YCu4Ge2 (space group Cmmm)
functional: r²SCAN
states at the Fermi level per eV per atom of its element (Y 4d): 0.47
states at the Fermi level per eV per atom of its element (Cu 3d): 0.093
states at the Fermi level per eV per atom of its element (Ge 4s): 0.040
states at the Fermi level per eV per atom of its element (Ge 4p): 0.26

BaSrGaGeN (space group P21/m)
functional: r²SCAN+rVV10
energy of formation: -0.80 eV per atom

Ca5Sb2P (space group Pnma)
functional: r²SCAN+rVV10
electron mass (along b): 0.65 m_e
electron mass (along c): 1.4 m_e
electron mass (along a): 1.5 m_e

C20H30N10P2PtS2 (space group P-1)
functional: r²SCAN+rVV10
volume: 9.2 Å³ per atom

Ba2AgO2F (space group R-3m)
functional: r²SCAN
calculated band gap: 3.06 eV

Tl3Ce2BiS6 (space group C2/m)
functional: r²SCAN+rVV10
volume: 27.7 Å³ per atom

Zn3Sb2 (space group P-421m)
functional: r²SCAN
reflectance (450 nm): 54 %
reflectance (550 nm): 51 %
reflectance (633 nm): 49 %
reflectance (650 nm): 48 %

Mg2ZnIn (space group P4/mmm)
functional: r²SCAN
states at the Fermi level per eV per atom of its element (Zn 3d): 0.006
states at the Fermi level per eV per atom of its element (In 5s): 0.095
states at the Fermi level per eV per atom of its element (In 5p): 0.40

K7O2BrCl2 (space group I4/mmm)
functional: r²SCAN+rVV10 shifted to the HSE06 gap
refractive index at long wavelengths: 1.59
electronic permittivity: 2.53
refractive index at 589 nm: 1.65
birefringence at long wavelengths: 0.016
birefringence at 589 nm: 0.003
onset of direct absorption at 1 per μm: 2.31 eV

Ca3PdCu (space group P21/m)
functional: r²SCAN
elastic constant (C44): 23.7 GPa
elastic constant (C55): 14.8 GPa
elastic constant (C66): 20.7 GPa
elastic constant (C15): -2.6 GPa
elastic constant (C25): 4.4 GPa
elastic constant (C35): -5.6 GPa

Nb2IrPd (space group P4/mmm)
functional: r²SCAN
energy of formation: -0.45 eV per atom

MgZnGeO4 (space group Imma)
functional: r²SCAN
elastic constant (C11): 319 GPa
elastic constant (C12): 101 GPa
elastic constant (C13): 133 GPa
elastic constant (C22): 314 GPa
elastic constant (C23): 143 GPa
elastic constant (C33): 281 GPa

Ti2WGe6 (space group C222)
functional: r²SCAN
volume: 15.4 Å³ per atom

C2H20CdN6O12S2 (space group P-1)
functional: r²SCAN+rVV10
nearest neighbours (O–H): 0.98 Å
nearest neighbours (N–H): 1.01 Å
nearest neighbours (C–N): 1.33 Å
nearest neighbours (O–S): 1.47 Å
nearest neighbours (Cd–O): 2.27 Å

ordered Hf0.5Ti0.5PdSn (space group Pm)
functional: HSE06
calculated least direct gap: 0.67 eV
calculated band gap with spin-orbit coupling: 0.64 eV
calculated least direct gap with spin-orbit coupling: 0.66 eV

K4Sm3NpS8 (space group R-3m)
functional: r²SCAN+rVV10
volume: 26.7 Å³ per atom